Crystal & Symmetry & Functional & Remark & Result & experiment \\
\hline
BiSrO$_{2}$I & Cmcm, #63 & r²SCAN & - & highest phonon frequency ω$_{max}$ 563 1/cm; frequency of the highest longitudinal optical (LO) mode at the Γ point 563 1/cm; centroid of the phonon DOS 212 1/cm; θ$_{D}$ (from mean phonon frequency) 407 K; maximum phonon gap width Δω$_{max}$ 27 1/cm; zero-point energy 39.4 meV/atom & - \\
InSbS$_{4}$ & Imma, #74 & r²SCAN & may be too low, without LO-TO splitting & highest phonon frequency ω$_{max}$ 346 1/cm & - \\
In$_{4}$NiSr & Cmcm, #63 & r²SCAN & - & highest phonon frequency ω$_{max}$ 204 1/cm; centroid of the phonon DOS 108 1/cm; θ$_{D}$ (from mean phonon frequency) 208 K; maximum phonon gap width Δω$_{max}$ 0 1/cm; zero-point energy 20.2 meV/atom; c$_{v}$ at 298 K 0.241 J/(g K) & - \\
Sr$_{3}$P$_{4}$ & Fdd2, #43 & r²SCAN+rVV10 & - & highest phonon frequency ω$_{max}$ 412 1/cm; frequency of the highest longitudinal optical (LO) mode at the Γ point 412 1/cm; centroid of the phonon DOS 186 1/cm; θ$_{D}$ (from mean phonon frequency) 357 K; maximum phonon gap width Δω$_{max}$ 76 1/cm; zero-point energy 34.6 meV/atom & - \\
AgAsO$_{4}$ & C2/c, #15 & r²SCAN & - & highest phonon frequency ω$_{max}$ 866 1/cm; frequency of the highest longitudinal optical (LO) mode at the Γ point 866 1/cm; centroid of the phonon DOS 395 1/cm; θ$_{D}$ (from mean phonon frequency) 757 K; maximum phonon gap width Δω$_{max}$ 145 1/cm; zero-point energy 73.4 meV/atom & - \\
alpha-pentalithium gallate & - & r²SCAN & - & highest phonon frequency ω$_{max}$ 758 1/cm; frequency of the highest longitudinal optical (LO) mode at the Γ point 758 1/cm; centroid of the phonon DOS 414 1/cm; θ$_{D}$ (from mean phonon frequency) 795 K; maximum phonon gap width Δω$_{max}$ 24 1/cm; zero-point energy 77.1 meV/atom & - \\
V$_{3}$MnO$_{8}$ & Cm, #8 & r²SCAN+U & may be too low, without LO-TO splitting & highest phonon frequency ω$_{max}$ 970 1/cm & - \\
Cu$_{2}$LaF$_{6}$ & C2/m, #12 & r²SCAN & may be too low, without LO-TO splitting & highest phonon frequency ω$_{max}$ 473 1/cm & - \\
Zr$_{3}$Y$_{4}$O$_{12}$ & P$\bar{1}$, #2 & r²SCAN & - & highest phonon frequency ω$_{max}$ 740 1/cm; centroid of the phonon DOS 343 1/cm; θ$_{D}$ (from mean phonon frequency) 658 K; maximum phonon gap width Δω$_{max}$ 0 1/cm; zero-point energy 63.8 meV/atom; c$_{v}$ at 298 K 0.452 J/(g K) & - \\
TaSe3 & P21/m & r²SCAN+rVV10 & may be too low, without LO-TO splitting & highest phonon frequency ω$_{max}$ 267 1/cm & - \\
MnNiS$_{4}$ & C2/m, #12 & r²SCAN+rVV10 & may be too low, without LO-TO splitting & highest phonon frequency ω$_{max}$ 383 1/cm & - \\
cadmium(II) selenide & R3m, #160 & r²SCAN+rVV10 & - & highest phonon frequency ω$_{max}$ 206 1/cm; frequency of the highest longitudinal optical (LO) mode at the Γ point 206 1/cm; centroid of the phonon DOS 124 1/cm; θ$_{D}$ (from mean phonon frequency) 237 K; maximum phonon gap width Δω$_{max}$ 30 1/cm; zero-point energy 23.0 meV/atom & CdSe (P63mc): zone-centre LO phonon 211 cm⁻¹, Debye temperature 181 K \\
molybdenite (molybdenum(IV) sulfide) & P6$_{3}$/mmc, #194 & r²SCAN+rVV10 & - & highest phonon frequency ω$_{max}$ 474 1/cm; centroid of the phonon DOS 296 1/cm; θ$_{D}$ (from mean phonon frequency) 568 K; maximum phonon gap width Δω$_{max}$ 43 1/cm; zero-point energy 55.1 meV/atom; c$_{v}$ at 298 K 0.390 J/(g K) & Debye temperature 290 K \\
AlCu$_{2}$Se$_{2}$S & Cc, #9 & r²SCAN & - & highest phonon frequency ω$_{max}$ 408 1/cm; centroid of the phonon DOS 194 1/cm; θ$_{D}$ (from mean phonon frequency) 372 K; maximum phonon gap width Δω$_{max}$ 74 1/cm; zero-point energy 36.1 meV/atom; c$_{v}$ at 298 K 0.398 J/(g K) & - \\
Ba3OS2 & P-3m1 & r²SCAN+rVV10 & - & highest phonon frequency ω$_{max}$ 331 1/cm; frequency of the highest longitudinal optical (LO) mode at the Γ point 331 1/cm; centroid of the phonon DOS 138 1/cm; θ$_{D}$ (from mean phonon frequency) 265 K; maximum phonon gap width Δω$_{max}$ 0 1/cm; zero-point energy 25.7 meV/atom & - \\
pyrite-type CdSe$_{2}$ & Pa$\bar{3}$, #205 & r²SCAN+rVV10 & - & highest phonon frequency ω$_{max}$ 272 1/cm; centroid of the phonon DOS 124 1/cm; θ$_{D}$ (from mean phonon frequency) 238 K; maximum phonon gap width Δω$_{max}$ 102 1/cm; zero-point energy 23.1 meV/atom; c$_{v}$ at 298 K 0.267 J/(g K) & - \\